With DFT-PBE, we obtain for the (100) surface of In2GaAl2Sb5 [Imm2] (9.1 Å film) an average nearest-neighbor distance ⟨d_NN⟩ of 2.721 Å, a slab thickness between the outermost nuclei of 7.611 Å and a closest atom–atom distance of 2.674 Å.
Calculations on the (111) facet of fluorite cerium(IV) oxide (9.3 Å film) with DFT-PBEsol yield an average nearest-neighbor distance ⟨d_NN⟩ of 2.313 Å, a slab thickness between the outermost nuclei of 7.701 Å and a closest atom–atom distance of 2.304 Å.
With DFT-PBE, we obtain for the (110) facet of SnSe2 (stannic selenide) [I-42d] (17.8 Å film) an average nearest-neighbor distance ⟨d_NN⟩ of 2.537 Å, a slab thickness between the outermost nuclei of 17.75 Å and a closest atom–atom distance of 2.358 Å.
With DFT-r2SCAN, we obtain for the (11-20) facet of Al2O3 (aluminium oxide) [R3m] (6.0 Å film) an average nearest-neighbor distance ⟨d_NN⟩ of 1.771 Å, a slab thickness between the outermost nuclei of 4.947 Å and a closest atom–atom distance of 1.679 Å.
With DFT-PBE, we obtain for the (110) surface of VPtNi [Imm2] (4.3 Å film) an average nearest-neighbor distance ⟨d_NN⟩ of 2.427 Å, a slab thickness between the outermost nuclei of 2.176 Å and a closest atom–atom distance of 2.384 Å.
With DFT-PBEsol, we obtain for the (100) facet of MnP-type chromium(III) phosphide (10.6 Å film) (remark: doubtful) an average nearest-neighbor distance ⟨d_NN⟩ of 2.286 Å, a slab thickness between the outermost nuclei of 9.644 Å and a closest atom–atom distance of 2.246 Å.
Calculations on the (100) facet of SrCu2O3 [Cmmm] (3.9 Å film) with DFT-r2SCAN yield an average nearest-neighbor distance ⟨d_NN⟩ of 1.935 Å, a slab thickness between the outermost nuclei of 2.268 Å and a closest atom–atom distance of 1.823 Å.
With DFT-PBEsol, we obtain for the (11-20) facet of InGaNAs [P3m1] (5.6 Å film) an average nearest-neighbor distance ⟨d_NN⟩ of 2.073 Å, a slab thickness between the outermost nuclei of 4.568 Å and a closest atom–atom distance of 1.842 Å.
Calculations on a sheet of MoPBr [R3m] (2 layers) with PBE+D3(BJ) yield an average nearest-neighbor distance ⟨d_NN⟩ of 2.494 Å, a vertical distance between the top and bottom atoms of 9.526 Å and an average spacing between adjacent layers of 6.116 Å.
With DFT-r2SCAN, we obtain for the (010) facet of AgTlTe [Pnma] (4.8 Å film) an average nearest-neighbor distance ⟨d_NN⟩ of 2.892 Å, a slab thickness between the outermost nuclei of 3.507 Å and a closest atom–atom distance of 2.731 Å.
Calculations on a sheet of ScSbSTe2 [R3m] (1 layer) with PBE+D3(BJ) yield an average nearest-neighbor distance ⟨d_NN⟩ of 2.842 Å, a vertical distance between the top and bottom atoms of 6.734 Å and a cell length a of 4.008 Å.
With DFT-PBE, we obtain for the (11-20) facet of PtCuAl3 [P3m1] (8.5 Å film) an average nearest-neighbor distance ⟨d_NN⟩ of 2.499 Å, a slab thickness between the outermost nuclei of 6.540 Å and a closest atom–atom distance of 2.458 Å.